DFT results

r2SCAN+rVV10 gives Zr_Hg in tiemannite (HgSe) (1 out of 16) (remark: doubtful) a substitution energy of -1.43 eV.

PBEsol predicts that Cd_Al in orthorhombic AlGaPtSc (space group Cmc21, orthorhombic) (1 out of 8) has a substitution energy of 1.17 eV.

r2SCAN+SOC predicts that Bi_W in monoclinic AlWO4 (space group C2/m, monoclinic) (1 out of 8) has a substitution energy of 6.20 eV.

LDA gives I substituting for S (3-fold site) in Bi3S4 (space group R-3m) (1 in 16) a substitution energy of 0.21 eV.

HSE06 predicts that Ag substituting for Pd (next to 2 Mg, 4 Mn and 6 Pd) in MgMn2Pd5 (space group C2/m) (1 in 20) (remark: doubtful: it includes the strain energy of another functional's geometry) has a substitution energy of 0.95 eV.

GAM gives Sb_Sn in stannite SnHgCu2Te4 (1 out of 4) a substitution energy of 0.67 eV.

MS-PBEl gives Pb_Ge in tetragonal La4GeAs2 (space group I-42d, tetragonal) (1 out of 4) (remark: doubtful: it includes the strain energy of another functional's geometry) a substitution energy of 0.49 eV.

r2SCAN+D3(BJ) gives Cl substituting for O (next to 1 Ge) in Ba2MgGe2O7 (space group P-421m) (1 in 14) (remark: doubtful: it includes the strain energy of another functional's geometry) a substitution energy of 3.27 eV.

MACE-MPA-0+D3(BJ) (machine-learned potential) predicts that S_O in 2H-AlCuO2 (1 out of 16) has a substitution energy of 4.52 eV.

PBEsol predicts that Au substituting for Zn (next to 2 Ag, 2 Ti and 8 Zn) in TiAgZn6 (space group P4/mmm) (1 in 24) has a substitution energy of -0.50 eV.

PET-OMat-S (machine-learned potential) predicts that Ir_Pt in L12 AgPt3 (1 out of 24) has a substitution energy of 0.69 eV.

PBEsol predicts that Sn_Hf (site 2 of 2) in tetragonal ordered Hf0.6Ti0.4N (space group I4/mmm, tetragonal) (1 out of 15) has a substitution energy of 6.44 eV.